First-principles data

compound	space group	system	theory	standard deviation of the nitrogen adsorption energy over the BEEF-vdW ensemble [eV]	standard deviation of the oxygen adsorption energy over the BEEF-vdW ensemble [eV]	σ_BEEF-vdW(ΔE_ads(N) − ΔE_ads(O)) [eV]
TiMnPt2(112) slab	I4/mmm, tetragonal	slab: large	the study of adsorption in BEEF-vdW (on RPBE's structures)	0.22	0.24	0.26